DFT results

DFT-r2SCAN predicts that Ti2TaAlC2 (P63/mmc) has an average QTAIM atomic volume of Ti of 10.1 Å³, an average QTAIM atomic volume of Ta of 10.9 Å³, an average QTAIM atomic volume of Al of 22.4 Å³ and an average QTAIM atomic volume of C of 12.1 Å³.
r2SCAN+rVV10 gives rhombohedral CaHfSb₂ (R3m) an average QTAIM atomic volume of Ca of 15.3 Å³, an average QTAIM atomic volume of Hf of 16.2 Å³ and an average QTAIM atomic volume of Sb of 40.3 Å³.
r2SCAN+rVV10 gives rhombohedral Cs₃La₃HfS₈ (R3̄m) an average QTAIM atomic volume of Cs of 37.3 Å³, an average QTAIM atomic volume of La of 21.6 Å³, an average QTAIM atomic volume of Hf of 12.8 Å³ and an average QTAIM atomic volume of S of 34.0 Å³.
DFT-r2SCAN gives monoclinic TlRh(SO₄)₂ (C2/m) an average QTAIM atomic volume of Tl of 30.7 Å³, an average QTAIM atomic volume of Rh of 11.7 Å³, an average QTAIM atomic volume of S of 3.6 Å³ and an average QTAIM atomic volume of O of 14.5 Å³.
DFT-r2SCAN predicts that cubic FeCo (Fd3̄m) has an average QTAIM atomic volume of Fe of 11.1 Å³ and an average QTAIM atomic volume of Co of 11.6 Å³.
DFT-r2SCAN gives orthorhombic Mg₂ZnGa (Amm2) an average QTAIM atomic volume of Mg of 7.1 Å³, an average QTAIM atomic volume of Zn of 28.5 Å³ and an average QTAIM atomic volume of Ga of 31.0 Å³.
DFT-r2SCAN predicts that MgCu2Al (P63/mmc) has an average QTAIM atomic volume of Mg of 5.8 Å³, an average QTAIM atomic volume of Cu of 20.9 Å³ and an average QTAIM atomic volume of Al of 11.2 Å³.
DFT-r2SCAN predicts that Ag5ZnAl6 (C2/m) has an average QTAIM atomic volume of Ag of 20.3 Å³, an average QTAIM atomic volume of Zn of 16.7 Å³ and an average QTAIM atomic volume of Al of 12.9 Å³.
DFT-r2SCAN gives tetragonal GdIn (P4/mmm) an average QTAIM atomic volume of Gd of 21.4 Å³ and an average QTAIM atomic volume of In of 32.5 Å³.
DFT-r2SCAN gives orthorhombic LaTaON₂ (Fmmm) an average QTAIM atomic volume of La of 18.0 Å³, an average QTAIM atomic volume of Ta of 9.3 Å³, an average QTAIM atomic volume of O of 11.5 Å³ and an average QTAIM atomic volume of N of 13.4 Å³.
DFT-r2SCAN gives tetragonal Sc₅Ni₂Ge (I4/mcm) an average QTAIM atomic volume of Sc of 13.0 Å³, an average QTAIM atomic volume of Ni of 24.6 Å³ and an average QTAIM atomic volume of Ge of 33.6 Å³.
DFT-r2SCAN predicts that cubic CaYZn₂ (Fm3̄m) has an average QTAIM atomic volume of Ca of 14.3 Å³, an average QTAIM atomic volume of Y of 18.9 Å³ and an average QTAIM atomic volume of Zn of 29.7 Å³.
DFT-r2SCAN gives La2AuSn (Amm2) an average QTAIM atomic volume of La of 25.3 Å³, an average QTAIM atomic volume of Au of 34.7 Å³ and an average QTAIM atomic volume of Sn of 36.3 Å³.
DFT-r2SCAN gives ScZrIrAg (F-43m) an average QTAIM atomic volume of Sc of 10.5 Å³, an average QTAIM atomic volume of Zr of 14.1 Å³, an average QTAIM atomic volume of Ir of 28.2 Å³ and an average QTAIM atomic volume of Ag of 20.9 Å³.
DFT-r2SCAN gives Nb4SiC2S (P-6m2) an average QTAIM atomic volume of Nb of 12.5 Å³, an average QTAIM atomic volume of Si of 18.9 Å³, an average QTAIM atomic volume of C of 11.6 Å³ and an average QTAIM atomic volume of S of 18.6 Å³.
DFT-r2SCAN predicts that orthorhombic Ni₃Al (Pmmn) has an average QTAIM atomic volume of Ni of 13.0 Å³ and an average QTAIM atomic volume of Al of 5.1 Å³.
r2SCAN+rVV10 gives monoclinic Tl₂MnNpTe₄ (P2/m) an average QTAIM atomic volume of Tl of 31.7 Å³, an average QTAIM atomic volume of Mn of 14.8 Å³, an average QTAIM atomic volume of Np of 22.3 Å³ and an average QTAIM atomic volume of Te of 39.7 Å³.
DFT-r2SCAN gives monoclinic Ba₂P₆O₁₇ (P2₁/c) an average QTAIM atomic volume of Ba of 26.6 Å³, an average QTAIM atomic volume of P of 2.9 Å³ and an average QTAIM atomic volume of O of 18.1 Å³.
DFT-r2SCAN predicts that tetragonal LuBi₂O₄Br (P4/mmm) has an average QTAIM atomic volume of Lu of 11.7 Å³, an average QTAIM atomic volume of Bi of 20.0 Å³, an average QTAIM atomic volume of O of 13.1 Å³ and an average QTAIM atomic volume of Br of 32.5 Å³.
r2SCAN+rVV10 gives tetragonal Cs₂PdSe₈ (I4₁/acd) an average QTAIM atomic volume of Cs of 39.1 Å³, an average QTAIM atomic volume of Pd of 24.4 Å³ and an average QTAIM atomic volume of Se of 31.4 Å³.
r2SCAN+rVV10 gives tetragonal KAg₃Cl₄ (I4̄2m) an average QTAIM atomic volume of K of 19.4 Å³, an average QTAIM atomic volume of Ag of 21.5 Å³ and an average QTAIM atomic volume of Cl of 26.3 Å³.
r2SCAN+U predicts that NiNp3O10 (P-1) has an average QTAIM atomic volume of Ni of 8.9 Å³, an average QTAIM atomic volume of Np of 14.4 Å³ and an average QTAIM atomic volume of O of 14.6 Å³.
r2SCAN+rVV10 gives triclinic C₁₀H₄Cl₂N₂S (P1̄) an average QTAIM atomic volume of C of 9.3 Å³, an average QTAIM atomic volume of H of 7.1 Å³, an average QTAIM atomic volume of N of 15.9 Å³, an average QTAIM atomic volume of S of 21.7 Å³ and an average QTAIM atomic volume of Cl of 29.2 Å³.
DFT-r2SCAN predicts that tetragonal CaSc₂Au₂ (P4/mbm) has an average QTAIM atomic volume of Ca of 15.4 Å³, an average QTAIM atomic volume of Sc of 13.0 Å³ and an average QTAIM atomic volume of Au of 35.2 Å³.
r2SCAN+rVV10 gives monoclinic CrTi₂Se₆ (C2/m) an average QTAIM atomic volume of Cr of 10.2 Å³, an average QTAIM atomic volume of Ti of 9.4 Å³ and an average QTAIM atomic volume of Se of 28.2 Å³.
DFT-r2SCAN gives KTlCa2F8 (Pmmm) an average QTAIM atomic volume of K of 16.5 Å³, an average QTAIM atomic volume of Tl of 14.6 Å³, an average QTAIM atomic volume of Ca of 11.9 Å³ and an average QTAIM atomic volume of F of 14.5 Å³.
DFT-r2SCAN predicts that tetragonal Ag₂PdF₆ (P4₂/mnm) has an average QTAIM atomic volume of Ag of 18.9 Å³, an average QTAIM atomic volume of Pd of 11.1 Å³ and an average QTAIM atomic volume of F of 14.3 Å³.
r2SCAN+rVV10 predicts that monoclinic ordered CdBr₁.₅Cl₀.₅ (Pm) has an average QTAIM atomic volume of Cd of 16.6 Å³, an average QTAIM atomic volume of Br of 34.3 Å³ and an average QTAIM atomic volume of Cl of 30.3 Å³.
DFT-r2SCAN gives monoclinic La₂Ru₂Ga₂C (C2/m) an average QTAIM atomic volume of La of 22.4 Å³, an average QTAIM atomic volume of Ru of 21.0 Å³, an average QTAIM atomic volume of Ga of 20.3 Å³ and an average QTAIM atomic volume of C of 12.6 Å³.
DFT-r2SCAN gives tetragonal ScNi₄Sn₆ (I4̄2m) an average QTAIM atomic volume of Sc of 12.9 Å³, an average QTAIM atomic volume of Ni of 14.5 Å³ and an average QTAIM atomic volume of Sn of 23.0 Å³.
DFT-r2SCAN gives tetragonal La₂Ir₄GaSb₃ (P4̄m2) an average QTAIM atomic volume of La of 21.4 Å³, an average QTAIM atomic volume of Ir of 23.4 Å³, an average QTAIM atomic volume of Ga of 14.2 Å³ and an average QTAIM atomic volume of Sb of 19.8 Å³.
DFT-r2SCAN predicts that monoclinic Cu₆Zn₃Si (P2₁/m) has an average QTAIM atomic volume of Cu of 12.1 Å³, an average QTAIM atomic volume of Zn of 12.0 Å³ and an average QTAIM atomic volume of Si of 13.5 Å³.